With ωB97M-V/SMD//B3LYP-D4, we obtain for the intermediate in the aqueous cleavage of the Mo-N bond of MoO2(OH)-NHMoO2OH (a cluster model of the oxidised surface of a nitride of Mo) by F⁻ (3 further explicit waters, etchant at 1 mol/L, a path on which the metal first binds the new group; at this point: with the bond whole and a new group other than water on the metal) a Mo-N Wiberg bond order (bond to the leaving group) of 0.23, an intrinsic atomic orbital partial charge on the central molybdenum atom of 1.89 e, an IAO partial charge of the leaving nitrogen atom of -0.97 e and a Wiberg bond index (WBI) for the new Mo-F bond of 0.51.